{"compound": "Ca2CdC3N6", "space_group": "C2/m, #12", "method": "PBEsol", "volume [Å³/atom]": 13.9}
{"compound": "γ-GeSi2N4", "method": "PBEsol", "volume [Å³/atom]": 8.8}
{"compound": "YFe3", "space_group": "R-3m, #166", "method": "PBE", "volume [Å³/atom]": 15.1}
{"compound": "ordered GaAlSi0.5Ge0.5O5", "space_group": "P1, #1", "method": "r2SCAN", "volume [Å³/atom]": 11.5}